Relaxed structures from a DFT study of Rh on Ge's site in Ge4SeS3 (P-1)

They can include metastable forms and reference structures, such as a clean host or a free molecule. Learned potentials proposed many of the starting structures, and made any amorphous part.

A periodic cell (Ge71RhS54Se18, charge -1), relaxed in r2SCAN+rVV10:
144
Lattice="6.8548 8.5378 -10.6638 6.9353 8.5062 10.6651 10.3842 -8.4173 -10.6642" pbc="T T T"
Se 17.811 0.897 -18.517
Ge 14.762 1.142 -17.572
Ge 14.253 -0.911 -14.634
Ge 16.477 1.871 -14.636
Ge 13.093 4.752 -14.621
Ge 18.906 4.78 -14.632
Se 14.383 -3.449 -14.358
S 16.629 -0.539 -14.363
Se 13.234 2.218 -14.423
S 15.469 5.104 -14.333
S 21.276 5.114 -14.305
S 13.777 -0.567 -12.269
S 10.295 2.235 -12.273
S 16.094 2.268 -12.269
S 12.601 5.059 -12.256
S 18.378 5.063 -12.264
S 11.481 -3.35 -12.213
Ge 11.378 -0.928 -11.972
Ge 10.195 4.648 -11.987
Ge 15.995 4.686 -11.982
Ge 13.714 1.845 -11.939
Ge 12.552 7.473 -11.912
Ge 18.288 7.475 -11.897
Rh 10.272 -7.101 -10.266
Ge 21.979 6.879 -9.485
Ge 12.727 -4.388 -9.432
Ge 9.382 -1.709 -9.359
Ge 15.129 -1.626 -9.372
Ge 8.203 3.86 -9.437
Ge 13.945 3.996 -9.396
Ge 19.722 4 -9.419
Ge 10.597 6.724 -9.384
Ge 11.662 1.156 -9.327
Ge 17.46 1.161 -9.318
Ge 16.284 6.808 -9.34
S 21.891 9.3 -9.317
S 10.398 -4.634 -9.172
S 8.191 6.277 -9.164
S 10.508 9.174 -9.163
S 12.758 -1.984 -9.061
S 11.567 3.577 -9.054
S 17.342 3.58 -9.061
S 13.893 6.409 -9.057
S 19.628 6.422 -9.103
S 16.172 9.226 -9.065
S 9.291 0.75 -9.031
S 15.075 0.78 -9.041
S 5.246 6.381 -7.13
S 7.649 -4.993 -7.042
S 6.423 0.679 -6.983
S 12.207 0.763 -6.962
S 11.026 6.383 -7.001
S 16.815 6.394 -6.982
Se 19.131 9.271 -6.968
Se 9.824 -2.022 -6.869
Se 8.634 3.612 -6.925
Se 14.432 3.62 -6.903
Ge 7.587 6.94 -6.938
Se 13.261 9.254 -6.944
Ge 9.768 9.634 -6.938
Ge 10.033 -4.593 -6.827
Ge 6.576 -1.724 -6.699
Ge 12.334 -1.64 -6.679
Ge 8.797 1.071 -6.68
Ge 14.581 1.094 -6.669
Ge 5.409 3.986 -6.735
Ge 11.144 3.986 -6.688
Ge 16.948 3.99 -6.69
Ge 13.397 6.732 -6.688
Ge 19.2 6.755 -6.721
Ge 15.764 9.639 -6.693
Ge 8.481 -1.026 -3.96
Ge 10.865 1.873 -3.954
Ge 9.641 7.511 -3.982
Ge 11.891 10.231 -4
Ge 17.651 10.331 -3.968
Ge 14.339 -1.013 -3.911
Ge 7.234 4.639 -3.918
Ge 13.081 4.607 -3.931
Ge 18.814 4.619 -3.868
Ge 15.415 7.528 -3.949
Ge 14.213 13.181 -3.875
Ge 16.634 1.812 -3.838
Ge 4.927 1.874 -3.837
Se 8.609 10.647 -3.81
Se 14.408 10.611 -3.812
Se 5.189 -0.651 -3.719
Se 10.989 -0.651 -3.724
Se 9.762 4.984 -3.735
Se 15.582 4.986 -3.675
S 12.024 7.833 -3.688
S 17.796 7.926 -3.671
S 16.618 13.565 -3.66
S 7.313 2.242 -3.612
S 13.231 2.218 -3.596
S 18.922 2.238 -3.358
S 8.075 -0.619 -1.59
S 13.793 -0.623 -1.556
S 10.321 2.199 -1.597
S 6.85 5.04 -1.554
S 12.645 5.038 -1.582
S 9.15 7.837 -1.608
S 14.925 7.868 -1.607
S 11.474 10.618 -1.634
S 13.831 13.302 -1.555
S 2.417 -0.752 -1.503
S 16.08 2.279 -1.453
S 4.414 2.183 -1.431
Ge 7.944 1.795 -1.281
Ge 10.268 4.614 -1.251
Ge 6.76 7.465 -1.326
Ge 12.548 7.464 -1.323
Ge 9.106 10.251 -1.317
Ge 14.827 10.326 -1.31
Ge 11.501 13.049 -1.293
Ge 13.639 1.776 -1.193
Ge 4.446 4.614 -1.178
Ge 16.039 4.75 -1.157
Ge 2.044 1.512 -1.028
Ge 13.805 16.14 -0.674
Ge 5.998 1.115 1.218
Ge 11.691 1.128 1.239
Ge 8.245 3.94 1.317
Ge 14.028 3.955 1.309
Ge 10.499 6.778 1.27
Ge 12.843 9.578 1.323
S 5.869 3.53 1.593
S 11.631 3.54 1.598
S 8.127 6.357 1.623
S 13.925 6.37 1.604
S 10.446 9.191 1.604
S 12.741 11.996 1.584
S 2.94 3.509 3.562
S 8.76 3.504 3.669
S 7.599 9.163 3.711
Se 9.827 12.052 3.749
Se 5.224 6.37 3.778
Se 10.999 6.39 3.752
Ge 5.311 3.818 3.95
Ge 11.132 3.855 3.963
Ge 7.731 6.751 4.003
Ge 9.981 9.517 3.967
Ge 9.599 7.432 6.769
Se 6.39 7.796 7.255

A periodic cell (Ge71RhS54Se18, charge -3), relaxed in r2SCAN+rVV10:
144
Lattice="6.8548 8.5378 -10.6638 6.9353 8.5062 10.6651 10.3842 -8.4173 -10.6642" pbc="T T T"
Se 17.777 0.881 -18.528
Ge 14.635 1.113 -17.5
Ge 14.246 -0.951 -14.627
Ge 16.447 1.887 -14.635
Ge 13.066 4.764 -14.599
Ge 18.895 4.797 -14.634
Se 18.974 2.247 -14.481
S 16.619 -0.522 -14.38
Se 13.216 2.224 -14.395
S 15.442 5.124 -14.314
S 21.263 5.125 -14.304
S 13.77 -0.581 -12.261
S 10.263 2.274 -12.261
S 16.081 2.272 -12.257
S 18.362 5.08 -12.265
S 11.48 -3.354 -12.223
S 12.561 5.088 -12.248
Ge 11.368 -0.95 -11.96
Ge 10.148 4.704 -11.99
Ge 15.979 4.695 -11.972
Ge 13.704 1.828 -11.922
Ge 12.497 7.526 -11.942
Ge 18.281 7.502 -11.895
Rh 10.2 -7.087 -10.352
Ge 12.713 -4.38 -9.459
Ge 21.894 6.942 -9.463
Ge 9.394 -1.746 -9.357
Ge 15.105 -1.633 -9.392
Ge 8.193 3.884 -9.44
Ge 13.921 3.999 -9.406
Ge 19.685 4.018 -9.403
Ge 10.539 6.751 -9.422
Ge 18.586 9.621 -9.358
Ge 11.656 1.15 -9.333
Ge 17.453 1.15 -9.322
Ge 16.259 6.807 -9.331
S 10.368 -4.652 -9.172
S 10.488 9.184 -9.155
S 21.666 9.291 -9.174
S 12.73 -1.954 -9.065
S 11.554 3.576 -9.06
S 8.159 6.279 -9.141
S 13.864 6.401 -9.055
S 19.518 6.407 -9.068
S 16.158 9.209 -9.053
S 9.295 0.734 -9.044
S 15.072 0.772 -9.04
S 17.318 3.56 -9.049
S 5.217 6.386 -7.11
S 7.625 -5 -7.017
S 6.437 0.664 -6.996
S 12.189 0.766 -6.962
S 11.002 6.382 -7.016
S 16.746 6.378 -6.963
Se 9.816 -2.04 -6.861
Se 8.639 3.597 -6.938
Se 14.413 3.603 -6.909
Ge 7.556 6.953 -6.909
Se 13.219 9.25 -6.948
Se 18.987 9.273 -6.862
Ge 9.725 9.627 -6.913
Ge 10.021 -4.636 -6.834
Ge 6.581 -1.739 -6.709
Ge 12.318 -1.637 -6.683
Ge 8.816 1.054 -6.693
Ge 14.565 1.084 -6.662
Ge 5.393 4.004 -6.722
Ge 11.137 3.996 -6.694
Ge 16.915 3.981 -6.671
Ge 13.36 6.732 -6.692
Ge 19.121 6.746 -6.685
Ge 15.739 9.614 -6.698
Ge 7.344 4.631 -4.001
Ge 13.108 4.615 -3.959
Ge 9.66 7.533 -3.996
Ge 15.408 7.552 -3.951
Ge 11.891 10.247 -4.004
Ge 8.45 -1 -3.94
Ge 14.336 -0.999 -3.907
Ge 5.118 1.891 -3.883
Ge 10.854 1.901 -3.941
Ge 16.668 1.854 -3.934
Ge 18.84 4.588 -3.9
Ge 17.63 10.357 -3.945
Ge 14.202 13.193 -3.878
S 7.547 2.23 -3.755
Se 9.843 5.018 -3.764
Se 14.405 10.609 -3.832
Se 5.179 -0.659 -3.746
Se 10.963 -0.629 -3.717
Se 4.036 4.942 -3.706
Se 15.604 5.004 -3.716
S 12.032 7.852 -3.694
S 17.777 7.955 -3.654
S 16.586 13.621 -3.655
S 13.246 2.225 -3.641
S 18.929 2.264 -3.401
S 8.026 -0.572 -1.59
S 13.785 -0.597 -1.556
S 4.894 2.143 -1.561
S 10.361 2.218 -1.6
S 12.688 5.042 -1.598
S 6.966 5.061 -1.623
S 9.155 7.858 -1.619
S 14.92 7.878 -1.609
S 11.458 10.625 -1.631
S 13.825 13.259 -1.568
S 16.046 2.29 -1.519
S 2.366 -0.696 -1.432
Ge 7.883 1.866 -1.368
Ge 6.777 7.45 -1.357
Ge 13.64 1.826 -1.252
Ge 10.313 4.605 -1.264
Ge 12.563 7.462 -1.324
Ge 9.096 10.263 -1.324
Ge 14.8 10.363 -1.322
Ge 11.502 13.058 -1.287
Ge 4.617 4.455 -1.225
Ge 16.036 4.734 -1.201
Ge 1.93 1.678 -0.759
Ge 13.757 16.226 -0.716
Ge 5.98 1.1 1.206
Ge 8.254 3.924 1.316
Ge 14.046 3.915 1.324
Ge 10.504 6.777 1.274
Ge 12.839 9.588 1.32
S 5.876 3.523 1.592
S 11.65 3.513 1.604
S 8.13 6.346 1.624
S 13.935 6.346 1.601
S 10.446 9.191 1.618
S 12.731 12 1.587
S 2.925 3.501 3.558
S 8.771 3.49 3.665
Se 10.998 6.385 3.748
S 7.588 9.154 3.704
Se 5.211 6.358 3.765
Se 9.814 12.05 3.755
Ge 5.285 3.807 3.947
Ge 11.141 3.847 3.959
Ge 7.72 6.744 4.005
Ge 9.971 9.519 3.993
Ge 9.543 7.532 6.883
Se 6.389 7.818 7.211

A periodic cell (Ge71RhS54Se18, charge -2, atomic moments summing to 0.8 μB), relaxed in r2SCAN+rVV10:
144
Lattice="6.8548 8.5378 -10.6638 6.9353 8.5062 10.6651 10.3842 -8.4173 -10.6642" pbc="T T T"
Se 17.779 0.886 -18.509
Ge 14.678 1.121 -17.537
Ge 14.241 -0.93 -14.631
Ge 16.455 1.881 -14.633
Ge 13.073 4.764 -14.607
Ge 18.893 4.795 -14.633
Se 18.977 2.247 -14.476
S 16.617 -0.527 -14.367
Se 13.222 2.23 -14.414
S 15.448 5.116 -14.32
S 21.261 5.131 -14.296
S 13.771 -0.563 -12.266
S 10.274 2.257 -12.262
S 16.08 2.275 -12.262
S 12.573 5.083 -12.25
S 18.364 5.077 -12.264
S 11.472 -3.341 -12.21
Ge 11.372 -0.928 -11.966
Ge 10.169 4.679 -11.98
Ge 15.981 4.698 -11.973
Ge 13.698 1.847 -11.932
Ge 12.515 7.512 -11.925
Ge 18.267 7.496 -11.894
Rh 10.209 -7.084 -10.287
Ge 12.711 -4.397 -9.462
Ge 21.912 6.911 -9.469
Ge 9.379 -1.724 -9.355
Ge 15.12 -1.633 -9.381
Ge 8.184 3.88 -9.429
Ge 13.924 3.999 -9.396
Ge 19.692 4.011 -9.397
Ge 10.552 6.739 -9.404
Ge 11.65 1.152 -9.329
Ge 17.447 1.153 -9.314
Ge 16.254 6.811 -9.329
S 10.374 -4.647 -9.18
S 10.486 9.185 -9.165
S 21.737 9.282 -9.236
S 12.745 -1.988 -9.074
S 11.552 3.575 -9.055
S 17.321 3.568 -9.052
S 8.159 6.287 -9.143
S 19.553 6.414 -9.074
S 16.155 9.22 -9.053
S 9.282 0.747 -9.034
S 15.064 0.776 -9.035
S 13.863 6.407 -9.05
S 5.22 6.391 -7.117
S 7.635 -4.998 -7.032
S 6.427 0.676 -6.985
S 12.195 0.753 -6.965
S 11.004 6.387 -7.01
S 16.763 6.387 -6.967
Se 13.224 9.256 -6.953
Se 9.818 -2.042 -6.868
Se 8.634 3.603 -6.929
Se 14.414 3.612 -6.902
Ge 7.56 6.944 -6.907
Se 19.038 9.27 -6.908
Ge 9.736 9.635 -6.926
Ge 10.026 -4.628 -6.832
Ge 6.576 -1.728 -6.704
Ge 12.326 -1.653 -6.691
Ge 8.804 1.063 -6.681
Ge 14.567 1.089 -6.663
Ge 5.396 4.003 -6.724
Ge 11.137 3.995 -6.69
Ge 16.923 3.985 -6.68
Ge 13.368 6.742 -6.687
Ge 19.141 6.748 -6.689
Ge 15.734 9.634 -6.693
Ge 7.295 4.642 -3.961
Ge 9.648 7.531 -3.989
Ge 15.405 7.545 -3.95
Ge 11.882 10.253 -3.988
Ge 17.636 10.349 -3.95
Ge 8.458 -1.011 -3.943
Ge 14.325 -0.993 -3.899
Ge 16.665 1.844 -3.866
Ge 10.851 1.894 -3.944
Ge 13.084 4.627 -3.935
Ge 18.824 4.593 -3.867
Ge 14.203 13.205 -3.87
Ge 5.024 1.903 -3.842
Se 14.399 10.629 -3.809
Se 5.171 -0.645 -3.725
Se 10.967 -0.632 -3.718
S 7.441 2.241 -3.69
Se 4.014 4.961 -3.692
Se 9.807 5.01 -3.746
Se 15.582 5.002 -3.694
S 12.024 7.855 -3.685
S 17.778 7.945 -3.662
S 13.228 2.233 -3.615
S 16.596 13.607 -3.648
S 18.933 2.251 -3.324
S 8.039 -0.583 -1.588
S 10.332 2.217 -1.593
S 6.925 5.059 -1.591
S 12.662 5.051 -1.58
S 9.157 7.855 -1.612
S 14.925 7.886 -1.604
S 11.463 10.634 -1.619
S 13.816 13.311 -1.554
S 13.772 -0.601 -1.55
S 4.682 2.179 -1.5
S 16.043 2.297 -1.477
S 2.381 -0.734 -1.45
Ge 7.914 1.846 -1.333
Ge 10.287 4.62 -1.255
Ge 6.773 7.462 -1.342
Ge 12.557 7.474 -1.319
Ge 9.098 10.265 -1.319
Ge 14.814 10.347 -1.307
Ge 11.491 13.067 -1.282
Ge 13.623 1.814 -1.223
Ge 4.553 4.528 -1.199
Ge 16.027 4.757 -1.179
Ge 1.959 1.562 -0.836
Ge 13.764 16.197 -0.683
Ge 5.979 1.117 1.196
Ge 11.696 1.112 1.281
Ge 8.243 3.935 1.321
Ge 14.026 3.933 1.318
Ge 10.503 6.784 1.279
Ge 12.831 9.582 1.327
S 5.866 3.535 1.598
S 11.631 3.534 1.609
S 8.13 6.356 1.627
S 13.925 6.357 1.604
S 10.438 9.197 1.621
S 12.726 11.996 1.591
S 2.926 3.509 3.545
S 8.757 3.508 3.672
S 7.586 9.163 3.715
Se 5.212 6.367 3.777
Se 10.994 6.391 3.756
Se 9.815 12.049 3.761
Ge 5.29 3.816 3.953
Ge 11.129 3.857 3.97
Ge 7.721 6.752 4.003
Ge 9.97 9.52 3.992
Ge 9.556 7.499 6.841
Se 6.377 7.819 7.259

A periodic cell (Ge71RhS54Se18, atomic moments summing to 0.8 μB), relaxed in r2SCAN+rVV10:
144
Lattice="6.8548 8.5378 -10.6638 6.9353 8.5062 10.6651 10.3842 -8.4173 -10.6642" pbc="T T T"
Se 17.79 0.866 -18.493
Ge 14.698 1.137 -17.542
Ge 14.256 -0.901 -14.631
Ge 16.477 1.872 -14.626
Ge 13.095 4.746 -14.631
Ge 18.87 4.783 -14.632
Se 14.39 -3.438 -14.359
S 16.632 -0.534 -14.353
Se 13.235 2.219 -14.419
S 15.466 5.102 -14.333
S 21.244 5.15 -14.291
S 13.778 -0.571 -12.263
S 10.315 2.225 -12.257
S 16.084 2.272 -12.26
S 12.61 5.052 -12.258
S 18.365 5.073 -12.264
S 11.483 -3.348 -12.214
Ge 11.384 -0.929 -11.965
Ge 10.224 4.64 -11.96
Ge 15.979 4.689 -11.976
Ge 13.709 1.843 -11.933
Ge 12.563 7.467 -11.897
Ge 18.266 7.485 -11.898
Rh 10.223 -7.106 -10.206
Ge 12.754 -4.449 -9.459
Ge 21.968 6.907 -9.459
Ge 9.326 -1.678 -9.395
Ge 15.108 -1.639 -9.391
Ge 8.19 3.865 -9.412
Ge 13.935 3.991 -9.392
Ge 19.699 4.009 -9.402
Ge 10.586 6.71 -9.371
S 10.399 -4.803 -9.26
Ge 11.654 1.139 -9.335
Ge 17.429 1.166 -9.32
Ge 16.265 6.816 -9.332
S 21.835 9.297 -9.278
S 8.177 6.273 -9.168
S 10.5 9.16 -9.17
S 12.731 -2.048 -9.09
S 11.553 3.561 -9.056
S 17.322 3.587 -9.058
S 13.875 6.411 -9.053
S 19.618 6.427 -9.091
S 16.151 9.236 -9.051
S 9.266 0.743 -9.039
S 15.041 0.772 -9.047
S 5.227 6.389 -7.12
S 7.628 -4.996 -7.05
S 6.4 0.695 -6.973
S 12.18 0.72 -6.978
S 11.016 6.366 -6.995
S 16.792 6.396 -6.977
Se 19.082 9.277 -6.951
Ge 10.016 -4.682 -6.866
Se 9.828 -2.118 -6.934
Se 8.633 3.583 -6.909
Se 14.407 3.612 -6.9
Ge 7.579 6.914 -6.944
Se 13.23 9.259 -6.914
Ge 9.761 9.61 -6.943
Ge 6.55 -1.709 -6.692
Ge 12.321 -1.694 -6.711
Ge 8.776 1.053 -6.671
Ge 14.552 1.08 -6.678
Ge 5.39 3.992 -6.729
Ge 11.148 3.965 -6.688
Ge 16.924 3.991 -6.691
Ge 13.386 6.731 -6.685
Ge 19.176 6.76 -6.712
Ge 15.739 9.649 -6.685
Ge 8.478 -1.031 -3.961
Ge 9.642 7.546 -3.953
Ge 17.656 10.33 -3.964
Ge 14.271 -0.982 -3.901
Ge 4.96 1.881 -3.86
Ge 10.852 1.889 -3.941
Ge 13.064 4.647 -3.916
Ge 18.82 4.647 -3.877
Ge 7.251 4.652 -3.92
Ge 15.421 7.55 -3.949
Ge 11.862 10.315 -3.938
Ge 14.216 13.283 -3.868
Ge 16.633 1.894 -3.806
Se 8.612 10.659 -3.79
Se 5.202 -0.649 -3.71
Se 10.986 -0.641 -3.729
Se 9.775 5.009 -3.717
Se 15.568 5.024 -3.656
S 17.796 7.926 -3.664
Se 14.365 10.742 -3.708
S 7.341 2.25 -3.619
S 13.22 2.251 -3.587
S 12.021 7.908 -3.647
S 16.611 13.575 -3.642
Se 16.751 -0.57 -3.458
S 18.932 2.267 -3.369
S 8.069 -0.616 -1.59
S 13.777 -0.597 -1.555
S 10.319 2.212 -1.588
S 6.853 5.047 -1.556
S 12.636 5.073 -1.566
S 9.149 7.869 -1.583
S 14.925 7.9 -1.591
S 11.464 10.727 -1.578
S 2.387 -0.738 -1.547
S 4.468 2.169 -1.46
S 13.761 13.598 -1.479
S 16.067 2.283 -1.434
Ge 7.938 1.804 -1.281
Ge 6.758 7.473 -1.315
Ge 12.533 7.499 -1.291
Ge 9.085 10.289 -1.282
Ge 11.375 13.158 -1.258
Ge 13.618 1.806 -1.194
Ge 4.467 4.604 -1.192
Ge 10.26 4.634 -1.231
Ge 14.87 10.312 -1.231
Ge 16.048 4.768 -1.131
Ge 2.098 1.579 -1.021
Ge 13.855 16.066 -0.95
Ge 5.998 1.103 1.243
Ge 11.669 1.141 1.253
Ge 8.229 3.944 1.325
Ge 13.989 3.969 1.307
Ge 10.479 6.804 1.27
Ge 12.814 9.598 1.334
S 5.853 3.524 1.597
S 11.603 3.557 1.609
S 8.109 6.367 1.611
S 13.886 6.389 1.607
S 10.418 9.214 1.616
S 12.727 12.014 1.594
S 2.922 3.486 3.544
S 8.736 3.517 3.682
S 7.566 9.165 3.709
Se 5.195 6.366 3.767
Se 10.974 6.397 3.755
Se 9.806 12.058 3.756
Ge 5.292 3.818 3.942
Ge 11.11 3.866 3.978
Ge 7.705 6.753 3.975
Ge 9.947 9.526 3.98
Ge 9.641 7.434 6.709

A periodic cell (Ge31RhS24Se8, charge -3), relaxed in r2SCAN+rVV10 with forces of up to 0.17 eV/Å left:
64
Lattice="2.3529 -11.3034 -0.0003 -11.5463 -0.0593 -0.0006 -3.515 2.8268 -10.6645" pbc="T T T"
S -1.861 -4.478 -9.621
Ge -6.94 -7.336 -9.383
Ge -13.697 -1.976 -9.412
Ge -8.095 -1.826 -9.407
Ge -4.347 -4.659 -9.306
Ge -11.533 1.063 -9.338
Ge -5.639 1.162 -9.339
S -3.33 -7.777 -9.062
S -10.378 -2.31 -9.12
S -4.578 -2.211 -9.109
S -13.868 0.709 -9.094
S -8.049 0.654 -9.083
Ge -10.678 -5.37 -9.044
S -7.115 -4.998 -9.05
S -9.255 -7.847 -8.94
Rh -1.228 -6.286 -8.392
Se -1.675 -2.251 -6.953
S -10.936 0.607 -7.012
S -5.129 0.622 -7.01
Se -6.354 -7.807 -6.923
S -4.04 -4.997 -6.921
Se -7.495 -2.162 -6.922
Ge -3.821 -7.42 -6.782
S -9.754 -5.094 -6.8
Ge -10.728 -1.836 -6.839
Ge -4.976 -1.787 -6.776
Ge -2.721 0.909 -6.775
Ge -8.561 0.984 -6.757
Se -0.484 -7.886 -6.727
Ge -7.373 -4.71 -6.726
Ge -1.58 -4.852 -6.513
Ge -9.589 -7.465 -6.404
Ge -1.818 -6.797 -4.137
Ge -9.918 -9.544 -3.999
Ge -7.646 -6.764 -3.968
Ge -11.066 -3.91 -4.034
Ge -5.321 -3.857 -3.954
Ge -8.858 -1.158 -3.954
Ge -4.149 -9.513 -3.948
Ge -3.117 -1.079 -3.944
Se -10.895 -6.418 -3.847
Se -5.136 -6.379 -3.706
Se -12.143 -0.76 -3.747
Se -6.355 -0.732 -3.698
S -7.535 -9.181 -3.646
S -1.783 -9.2 -3.63
S -8.7 -3.534 -3.609
S -2.973 -3.465 -3.612
S 1.171 -9.17 -1.654
S -4.656 -9.162 -1.572
S -8.018 -6.384 -1.6
S -2.295 -6.3 -1.643
S -5.782 -3.519 -1.561
S -0.046 -3.488 -1.62
S -9.267 -0.705 -1.594
S -3.479 -0.652 -1.559
Ge -7.047 -9.577 -1.277
Ge -1.209 -9.529 -1.255
Ge -10.405 -6.816 -1.242
Ge -4.641 -6.721 -1.186
Ge -8.158 -3.981 -1.207
Ge -2.401 -3.924 -1.243
Ge -5.851 -1.101 -1.171
Ge -0.112 -1.097 -1.24

A periodic cell (Ge31RhS24Se8, charge -2, atomic moments summing to 0.8 μB), relaxed in r2SCAN+rVV10 with forces of up to 0.17 eV/Å left:
64
Lattice="2.3529 -11.3034 -0.0003 -11.5463 -0.0593 -0.0006 -3.515 2.8268 -10.6645" pbc="T T T"
Rh -11.181 -6.896 -9.499
Ge -6.86 -7.431 -9.385
Ge -2.239 -1.786 -9.391
Ge -8.17 -1.686 -9.409
Ge -5.782 1.177 -9.412
S -12.664 -4.991 -9.263
Ge -10.176 -4.732 -9.329
Ge -4.482 -4.652 -9.341
Ge -11.426 0.909 -9.268
S -3.549 -7.83 -9.145
S -4.632 -2.215 -9.091
S -10.492 -2.008 -9.068
S -13.838 0.562 -9.091
S -6.879 -5.015 -9.04
S -8.171 0.692 -9.028
S -9.233 -7.958 -8.864
Se -0.575 -7.725 -7.195
S -5.178 0.678 -7.068
S -3.936 -5.051 -7.02
Se -6.4 -7.782 -6.896
Ge -3.807 -7.489 -6.85
S -9.708 -5 -6.892
Ge -1.541 -4.714 -6.915
Se -7.548 -2.137 -6.94
Se -1.785 -2.15 -6.915
S -10.999 0.649 -6.893
Ge -5.034 -1.708 -6.761
Ge -2.811 1.091 -6.754
Ge -7.353 -4.654 -6.659
Ge -10.827 -1.77 -6.722
Ge -8.62 1.019 -6.643
Ge -9.729 -7.398 -6.448
Ge -9.983 -9.528 -3.962
Ge -1.939 -6.72 -3.957
Ge -11.099 -3.942 -3.969
Ge -5.345 -3.87 -3.965
Ge -8.897 -1.16 -3.955
Ge -3.108 -1.091 -3.973
Ge -4.252 -9.477 -3.898
Ge -7.746 -6.791 -3.937
S -7.637 -9.157 -3.655
Se -5.202 -6.391 -3.734
S -2.984 -3.49 -3.65
Se -12.157 -0.759 -3.704
Se -6.392 -0.711 -3.738
S -1.874 -9.116 -3.647
Se -10.972 -6.436 -3.648
S -8.729 -3.56 -3.621
S 1.121 -9.205 -1.575
S -2.355 -6.296 -1.584
S -5.819 -3.506 -1.583
S -0.067 -3.511 -1.582
S -9.258 -0.785 -1.587
S -3.543 -0.644 -1.605
S -4.712 -9.168 -1.508
S -8.036 -6.381 -1.537
Ge -1.257 -9.529 -1.266
Ge -2.453 -3.885 -1.272
Ge -4.746 -6.729 -1.212
Ge -8.197 -3.954 -1.243
Ge -5.909 -1.078 -1.244
Ge -0.104 -1.111 -1.19
Ge -7.097 -9.709 -1.13
Ge -10.363 -6.888 -1.02

A periodic cell (Ge31RhS24Se8, charge -2, atomic moments summing to 0.8 μB), relaxed in r2SCAN+rVV10 with forces of up to 0.21 eV/Å left:
64
Lattice="2.3529 -11.3034 -0.0003 -11.5463 -0.0593 -0.0006 -3.515 2.8268 -10.6645" pbc="T T T"
Rh -12.87 -7.088 -10.497
Ge -6.798 -7.47 -9.385
Ge -10.358 -4.604 -9.37
Ge -8.013 -1.772 -9.403
Ge -5.664 1.05 -9.391
Ge -4.458 -4.655 -9.327
Ge -13.704 -1.847 -9.34
Ge -11.428 0.998 -9.285
S -3.396 -7.875 -9.238
S -12.664 -4.903 -9.118
S -8.071 0.634 -9.05
S -9.151 -7.892 -9.019
S -6.861 -5.036 -9.036
S -10.366 -2.172 -9.032
S -4.557 -2.229 -9.041
S -13.798 0.579 -9.009
Se -0.543 -7.778 -7.136
S -3.889 -5.092 -7.015
S -9.753 -5.034 -7.018
S -5.128 0.639 -7.016
Se -6.247 -7.828 -6.901
Ge -3.656 -7.508 -6.882
Se -7.482 -2.165 -6.913
S -10.877 0.632 -6.921
Ge -1.497 -4.691 -6.781
Se -1.715 -2.11 -6.842
Ge -9.672 -7.455 -6.677
Ge -7.391 -4.698 -6.693
Ge -10.753 -1.775 -6.658
Ge -4.966 -1.749 -6.693
Ge -8.486 0.975 -6.677
Ge -2.76 1.098 -6.642
Ge -9.969 -9.61 -3.955
Ge -1.96 -6.817 -4.035
Ge -4.298 -9.503 -3.86
Ge -7.778 -6.762 -3.878
Ge -11.172 -3.928 -3.895
Ge -5.311 -3.858 -3.917
Ge -8.938 -1.119 -3.895
Ge -3.058 -1.12 -3.903
Se -10.99 -6.503 -3.791
Se -5.25 -6.385 -3.693
S -8.759 -3.52 -3.651
Se -6.417 -0.717 -3.706
S -1.895 -9.198 -3.645
S -2.939 -3.528 -3.607
S -7.656 -9.167 -3.482
Se -12.152 -0.751 -3.449
S 0.991 -9.055 -1.602
S -2.354 -6.399 -1.616
S 0.018 -3.714 -1.568
S -5.838 -3.52 -1.564
S -3.555 -0.676 -1.561
S -4.798 -9.166 -1.483
S -8.183 -6.27 -1.545
S -9.206 -0.727 -1.52
Ge -1.371 -9.56 -1.265
Ge 0.928 -6.533 -1.273
Ge -2.307 -3.983 -1.257
Ge -8.255 -3.859 -1.292
Ge -4.725 -6.765 -1.207
Ge -5.908 -1.104 -1.215
Ge -7.265 -9.735 -1.134
Ge -0.076 -0.745 -0.791

A periodic cell (Ge31RhS24Se8, charge +1), relaxed in HSE06 with forces of up to 0.11 eV/Å left:
64
Lattice="2.3529 -11.3034 -0.0003 -11.5463 -0.0593 -0.0006 -3.515 2.8268 -10.6645" pbc="T T T"
Rh -1.303 -7.2 -10.211
Ge -10.356 -4.649 -9.462
Ge -5.689 1.093 -9.458
Ge -6.751 -7.443 -9.438
Ge -4.518 -4.609 -9.35
Ge -7.992 -1.815 -9.402
Ge -2.208 -1.844 -9.395
S -3.41 -7.783 -9.3
S -12.747 -5.06 -9.309
Ge -11.336 0.913 -9.34
S -13.75 0.496 -9.165
S -9.073 -7.949 -9.144
S -6.891 -5.032 -9.063
S -10.373 -2.249 -9.099
S -4.594 -2.201 -9.062
S -8.046 0.608 -9.105
Se -0.601 -7.751 -7.846
S -9.816 -5.067 -7.137
S -5.153 0.688 -7.133
Se -6.206 -7.851 -6.975
S -3.957 -5.039 -7.039
S -10.863 0.557 -6.99
Ge -2.797 1.194 -6.961
Ge -9.809 -7.471 -6.942
Ge -3.673 -7.432 -6.863
Ge -1.573 -4.77 -6.855
Se -7.505 -2.178 -6.914
Se -1.709 -2.202 -6.937
Ge -7.438 -4.727 -6.735
Ge -10.741 -1.853 -6.739
Ge -4.983 -1.712 -6.729
Ge -8.478 0.934 -6.745
Ge -8.83 -1.165 -3.985
Ge -7.711 -6.816 -3.861
Ge -5.302 -3.859 -3.94
Ge -3.046 -1.073 -3.908
Ge -9.875 -9.542 -3.796
Ge -4.243 -9.488 -3.83
Ge -1.987 -6.686 -3.839
Ge -11.126 -3.834 -3.827
Se -5.2 -6.399 -3.694
Se -6.344 -0.717 -3.687
Se -11.012 -6.378 -3.616
S -8.737 -3.544 -3.601
S -2.934 -3.464 -3.594
S -1.877 -9.076 -3.517
Se -12.111 -0.704 -3.424
S -7.569 -9.197 -3.335
S -5.783 -3.541 -1.585
S -3.521 -0.662 -1.575
S -8.091 -6.314 -1.538
S -2.383 -6.254 -1.506
S -9.168 -0.773 -1.545
S -4.799 -9.171 -1.427
S 1.112 -9.118 -1.448
S -0.058 -3.334 -1.419
Ge -8.163 -3.91 -1.258
Ge -1.336 -9.572 -1.17
Ge -4.77 -6.7 -1.186
Ge -2.477 -3.821 -1.224
Ge -5.86 -1.137 -1.209
Ge -7.09 -9.781 -1.055
Ge -10.453 -6.695 -1.114
Ge -11.456 -1.022 -1.007
